Ca3La4, (101)-oriented film, about 11 Å thick ({771} on the underlying cubic axes), with Ba for the outermost Ca
functional: SG4
work function: 2.58 eV

rhombohedral BaMg2Ag2Ga2(11-20) slab (R-3m), 11.3 Å film
functional: BLYP
work function: 2.87 eV

monoclinic OsRuP4(1 1 0) slab (P2/m), 7.5 Å film
functional: HLE17
work function: 5.85 eV

Zr2Ru3PdSi3 (Amm2), (110) surface, 3.5 Å film
functional: GGA-PBEsol
work function: 4.08 eV

MgPd2As, (001)-oriented film, about 8 Å thick (on the ordered crystal's own axes), with In for the outermost Mg
functional: HSE12s
work function: 4.73 eV

rhombohedral AlB3As4(11-20) slab (R3m), 5.2 Å film
functional: r2SCAN+SOC
work function: 5.50 eV

ζ′-Au5Sn(10-10) slab, 8.8 Å film
functional: HISS
work function: 4.87 eV

MoInO4 (Cmmm), (010) surface, 6.8 Å film
functional: GGA-PBEsol
remark: doubtful: the cell isn't fully relaxed
work function: 4.75 eV

rhombohedral AgSn2Sb(11-20) slab (R-3m), 4.2 Å film
functional: LDA
work function: 4.75 eV

tetragonal Co8Cu(0 0 1) slab (I4/mmm), 7.0 Å film
functional: r²SCAN
work function: 4.45 eV

ScTe (P4/nmm), (110) surface, 11.3 Å film
functional: GGA-PBEsol
work function: 3.54 eV

Na2Fe2OSe2 (I4/mmm), (100) surface, 10.0 Å film
functional: HSE12s
work function: 3.56 eV

Nb5In (P4/mmm), (110) surface, 7.2 Å film
functional: r²SCAN
work function: 4.59 eV

RuRh3, (100)-oriented film, about 8 Å thick, with Os for the outermost Ru
functional: AM05
work function: 5.03 eV

tetragonal HfPd4Zn5(1 1 0) slab (P4/mmm), 6.5 Å film
functional: r²SCAN
work function: 4.49 eV

LaIrRhSnP (P4/nmm), (100) surface, 6.2 Å film
functional: vdW-DF2
work function: 4.21 eV

ordered Hf0.75Ti0.25P, (11-20)-oriented film, about 7 Å thick
functional: WC
work function: 3.95 eV

tetragonal FeRh3Al2(1 0 1) slab (P4/mmm), 5.6 Å film
functional: GGA-PBEsol
work function: 4.32 eV

CrGeO4 (I41md), (110) surface, 8.8 Å film
functional: r²SCAN
work function: 7.07 eV

cubic HfRhPdSn(1 1 0) slab (F-43m), 9.2 Å film
functional: LDA
work function: 4.17 eV

rhombohedral YTaN2(10-10) slab (R-3m), 4.6 Å film
functional: GGA-PBEsol
work function: 3.61 eV

Ca2NiC2 (P-3m1), (010) surface, 8.9 Å film
functional: vdW-DF-C09
work function: 2.01 eV

monoclinic FePt3Ga(0 0 1) slab (C2/c), 8.7 Å film
functional: r2SCAN+rVV10
work function: 5.11 eV

orthorhombic MgPtPd4(1 0 0) slab (Cmmm), 3.9 Å film
functional: r2SCAN+SOC
work function: 4.72 eV

ordered Hf0.5Zr0.5STe, neutral Hf on the Te site (next to 1 Hf and 2 Zr) in a sheet, 36-atom cell
functional: GGA-PBEsol
remark: doubtful
work function: 4.61 eV

TiW2NbO8 (Cmm2), (010) surface, 10.3 Å film
functional: r²SCAN
work function: 4.05 eV

tetragonal Rh8Ni(1 1 0) slab (I4/mmm), 16.9 Å film
functional: HSE
work function: 5.16 eV

hexagonal Ba3Sr3Ca(0001) slab (P63/m), 13.7 Å film
functional: r²SCAN
work function: 2.56 eV

tetragonal RhSn2(1 0 1) slab (I4/mcm), 8.5 Å film
functional: HISS
work function: 4.61 eV

cubic IrSn2(3 1 1) slab (Fm-3m), 9.6 Å film
functional: GGA-PBEsol
work function: 4.63 eV

SrRh2Zn, (11-20)-oriented film, about 11 Å thick (on the ordered crystal's own axes)
functional: GGA-PBEsol
work function: 3.86 eV

monoclinic SnTiNb2S8 (C2), freestanding sheet, 1 layer
functional: r2SCAN+D3(BJ)
work function: 5.56 eV